DFT results

We ran r2SCAN+rVV10 on AlMe3 adsorbed on hydroxylated α-Al2O3(0001), with 5.1 terminal OH and 5.1 bridging OH per nm² (coverage 0.73 per nm², intact) and found that its shortest Al-O bond length between adsorbate and surface is 1.93 Å and its largest adsorption-induced change in Al-C bond length is 0.039 Å.
We ran r2SCAN+rVV10 on AlCl3 on the pristine trigonal α-quartz SiO2 (0001) surface closed by siloxane bridges (molecularly adsorbed at 0.70 per nm²) and found that its shortest Al-O bond length between adsorbate and surface is 2.06 Å and its largest adsorption-induced change in Al-Cl bond length is 0.032 Å.